Calculated properties

## MgCd2ZnO4 (Pm)
RPBE results
formation energy per atom: -1.58 eV per atom

## TaMo (Cmmm)
r2SCAN results
K_0: 235 GPa